GaN(0001) with co-adsorbed H on surrounding sites, reaction GaCl(g) + NH2* → NH(GaHCl)* (insertion in a surface bond) at a surface Ga atom, 0.75 ML H coverage, H on an adjacent Ga, 1.05 nm² surface cell by transition-state theory on RPBE//r²SCAN+rVV10 (remark: not checked against measurements; the surface rearranged as it relaxed) -> log rate (base 10, s⁻¹ per free site) with the gas at 1 Torr as the initial state, at 700 °C -6.1, log rate (base 10, s⁻¹ per free site) with the gas at 1 Torr as the initial state, at 900 °C -4.6, log rate (base 10, s⁻¹ per free site) with the gas at 1 Torr as the initial state, at 1100 °C -3.5, log10 of the rate constant in s⁻¹ from the adsorbed state at 700 °C -0.9, log10 of the rate constant in s⁻¹ from the adsorbed state at 900 °C 1.5, log10 of the rate constant in s⁻¹ from the adsorbed state at 1100 °C 3.2
α-cristobalite SiO₂(101) with single silanols (one OH per surface Si) at 4.9 per nm², reaction O-H* + TaCl5 → O-TaCl4* + HCl (first ligand exchange), slab model with a 1.63 nm² lateral cell by transition-state theory on RPBE//r²SCAN+rVV10 (remark: r2SCAN+rVV10 missed its lab check on barriers; the products lie above the transition state) -> log rate (base 10, s⁻¹ per free site) with the gas at 1 Torr as the initial state, at 200 °C -9.2, log rate (base 10, s⁻¹ per free site) with the gas at 1 Torr as the initial state, at 300 °C -7.7, log rate (base 10, s⁻¹ per free site) with the gas at 1 Torr as the initial state, at 400 °C -6.6
clean Si(001)-2×1, with one As atom just under the site, reaction AsH3(g) → AsH2* + H* (dissociative adsorption) at the two atoms of one dimer (bare Si and bare Si), 2.36 nm² cell by transition-state theory on RPBE//r²SCAN+rVV10 (remark: r2SCAN+rVV10 missed its lab check on barriers) -> log rate (base 10, s⁻¹ per free site) with the gas at 1 Torr as the initial state, at 400 °C 0.3, log rate (base 10, s⁻¹ per free site) with the gas at 1 Torr as the initial state, at 600 °C 0.9, log rate (base 10, s⁻¹ per free site) with the gas at 1 Torr as the initial state, at 800 °C 1.2, log rate (base 10, s⁻¹ per free site) with the gas at 1 Torr as the initial state, at 1000 °C 1.5
H-covered Si(001)-(2×1) with rebonded SB step edges, apart from the reacting sites, reaction SiHCl3(g) → SiCl3* + H* (dissociative adsorption) at two neighbouring rebonded atoms at a step's foot (bare Si and bare Si), slab model with a 4.73 nm² lateral cell by transition-state theory on HSE06-D3(BJ)//r²SCAN+rVV10 (remark: r2SCAN+rVV10 missed its lab check on barriers) -> log rate (base 10, s⁻¹ per free site) with the gas at 1 Torr as the initial state, at 600 °C 4.4, log rate (base 10, s⁻¹ per free site) with the gas at 1 Torr as the initial state, at 800 °C 4.0, log rate (base 10, s⁻¹ per free site) with the gas at 1 Torr as the initial state, at 1000 °C 3.8
H-covered Si(001)-2×1, reaction GaCl3(g) + H* → GaCl2* + HCl(g) (exchange with a surface group; the two bonds swap partners) at a surface Ge atom next to Ge, slab model with a 2.36 nm² lateral cell by transition-state theory on ωB97M-V//r²SCAN+rVV10 (remark: not checked against measurements) -> log rate (base 10, s⁻¹ per free site) with the gas at 1 Torr as the initial state, at 400 °C -2.8, log rate (base 10, s⁻¹ per free site) with the gas at 1 Torr as the initial state, at 600 °C -1.6, log rate (base 10, s⁻¹ per free site) with the gas at 1 Torr as the initial state, at 800 °C -0.7, log rate (base 10, s⁻¹ per free site) with the gas at 1 Torr as the initial state, at 1000 °C -0.2, log10 of the rate constant in s⁻¹ from the adsorbed state at 400 °C 3.5, log10 of the rate constant in s⁻¹ from the adsorbed state at 600 °C 5.7
aminated (001) surface of monoclinic HfO₂, with 3.8 bridging NH₂ and 3.8 bridging OH per nm², etch step *Hf + *OH + HF(g) → *Hf-F + H2O(g) (HF turning OH into H2O), periodic surface cell, 1.06 nm² in area by transition-state theory on ωB97M-V//r²SCAN+rVV10 (remark: not checked against measurements; the products lie above the transition state; the surface is metastable, as it has a lower form) -> lg(r/s⁻¹) per free surface site at 250 °C, starting from the gas at a pressure of 1 Torr 4.6, lg(r/s⁻¹) per free surface site at 600 °C, starting from the gas at a pressure of 1 Torr 3.5, log10 of the rate constant (s⁻¹) from the adsorbed state at 25 °C 10.8, log10 of the rate constant (s⁻¹) from the adsorbed state at 250 °C 11.2, log10 of the rate constant (s⁻¹) from the adsorbed state at 600 °C 11.4
H-passivated Ge(110), reaction AsH3(g) + H* → AsH2* + H2(g) (exchange with a surface group; the two bonds swap partners) at a surface Ge atom, slab model with a 1.36 nm² lateral cell by transition-state theory on r²SCAN+rVV10 (remark: not checked against measurements) -> log rate (base 10, s⁻¹ per free site) with the gas at 1 Torr as the initial state, at 300 °C -12.4, log rate (base 10, s⁻¹ per free site) with the gas at 1 Torr as the initial state, at 400 °C -10.1, log rate (base 10, s⁻¹ per free site) with the gas at 1 Torr as the initial state, at 500 °C -8.3
F/NH-terminated a-Si₃N₄ (4.3 F/nm², 4.3 NH/nm²), etch step (*N)SiF3 + HF(g) → *NH + SiF4(g) (HF breaking the last Si-N back bond; once the site has reacted with 2 HF), scission of the 1.67 Å bond at the Si with starting bonds Si-F 1.57, 1.58, 1.58 Å and Si-N 1.67 Å, in-plane cell area 1.16 nm² by transition-state theory on HSE06-D3(BJ)//r²SCAN+rVV10 (remark: r2SCAN+rVV10 missed its lab check on barriers; its edge-sharing tetrahedra may be unusually reactive; one patch of a glass that a learned potential made; one site of one small amorphous model; the surface is metastable, as it has a lower form) -> log10 of the rate of passage through the TS in s⁻¹ per free site from the gas-phase reactant at 1 Torr and 25 °C -9.7, log10 of the rate of passage through the TS in s⁻¹ per free site from the gas-phase reactant at 1 Torr and 250 °C -4.6, log10 of the rate of passage through the TS in s⁻¹ per free site from the gas-phase reactant at 1 Torr and 600 °C -1.9, log10 of the rate constant in s⁻¹ for reaction from the adsorbed state at 25 °C -4.5, log10 of the rate constant in s⁻¹ for reaction from the adsorbed state at 250 °C 2.2
amorphous InGaZnO₄ with a surface OH concentration of 6.9 per nm², reaction O-SnMe(NMe2)2* + H2O → O-SnMe(NMe2)(OH)* + HNMe2 (co-reactant's ligand exchange; following O-H* + SnMe(NMe2)3 → O-SnMe(NMe2)2* + HNMe2; the grafted Sn is bonded to two O of the surface), slab model with a 1.16 nm² lateral cell by transition-state theory on HSE06-D3(BJ)//r²SCAN+rVV10 (remark: r2SCAN+rVV10 missed its lab check on barriers; a higher saddle may lie on the way; one patch of a glass that a learned potential made) -> log rate (base 10, s⁻¹ per free site) with the gas at 1 Torr as the initial state, at 200 °C 3.7, log rate (base 10, s⁻¹ per free site) with the gas at 1 Torr as the initial state, at 300 °C 3.3, log rate (base 10, s⁻¹ per free site) with the gas at 1 Torr as the initial state, at 400 °C 3.1, log10 of the rate constant in s⁻¹ from the adsorbed state at 100 °C 3.5, log10 of the rate constant in s⁻¹ from the adsorbed state at 200 °C 5.3, log10 of the rate constant in s⁻¹ from the adsorbed state at 300 °C 6.4
pristine mixed-dimer-terminated GaP(001)-2×4, reaction SiH4(g) → SiH3* + H* (dissociative adsorption; SiH3 goes to the P atom and H to the Ga atom) at the two atoms of one dimer (bare Ga and bare P), slab model with a 2.36 nm² lateral cell by transition-state theory on rev-vdW-DF2//r²SCAN+rVV10 (remark: r2SCAN+rVV10 missed its lab check on barriers) -> log rate (base 10, s⁻¹ per free site) with the gas at 1 Torr as the initial state, at 400 °C -1.1, log rate (base 10, s⁻¹ per free site) with the gas at 1 Torr as the initial state, at 550 °C -0.3, log rate (base 10, s⁻¹ per free site) with the gas at 1 Torr as the initial state, at 700 °C 0.2
GaAs(110), with one OH on each top Ga and one H on each top As, etch step *Ga + *OH + HF(g) → *Ga-F + H2O(g) (HF turning OH into H2O), periodic surface cell, 1.35 nm² in area by transition-state theory on r²SCAN+rVV10 (remark: not checked against measurements; the products lie above the transition state; the surface is metastable, as it has a lower form) -> lg(r/s⁻¹) per free surface site at 600 °C, starting from the gas at a pressure of 1 Torr 4.7, log10 of the rate constant (s⁻¹) from the adsorbed state at 25 °C 7.2, log10 of the rate constant (s⁻¹) from the adsorbed state at 250 °C 9.2, log10 of the rate constant (s⁻¹) from the adsorbed state at 600 °C 10.3
H:InP(001)-2×2, reaction InCH3(g) + H* → InH(CH3)* (insertion in a surface bond) at a surface P atom, dimers with one H each, 1.39 nm² simulation cell by transition-state theory on rev-vdW-DF2//r²SCAN+rVV10 (remark: not checked against measurements; a lower path may exist) -> log rate (base 10, s⁻¹ per free site) with the gas at 1 Torr as the initial state, at 400 °C 2.6, log rate (base 10, s⁻¹ per free site) with the gas at 1 Torr as the initial state, at 550 °C 2.8, log rate (base 10, s⁻¹ per free site) with the gas at 1 Torr as the initial state, at 700 °C 2.9, log10 of the rate constant in s⁻¹ from the adsorbed state at 400 °C 8.6, log10 of the rate constant in s⁻¹ from the adsorbed state at 550 °C 9.5, log10 of the rate constant in s⁻¹ from the adsorbed state at 700 °C 10.2
pristine anatase TiO₂(101), etch step SOCl2(g) → Cl (on 1 Ti) + SOCl (on 1 O and 1 Ti) (SOCl2 breaking its S-Cl bond), simulation box with 1.16 nm² in-plane area by transition-state theory on RPBE//r²SCAN+rVV10 (remark: not checked against measurements) -> log10 of the rate of passage through the TS in s⁻¹ per free site from the gas-phase reactant at 1 Torr and 25 °C -17.0, log10 of the rate of passage through the TS in s⁻¹ per free site from the gas-phase reactant at 1 Torr and 250 °C -9.7, log10 of the rate of passage through the TS in s⁻¹ per free site from the gas-phase reactant at 1 Torr and 600 °C -5.5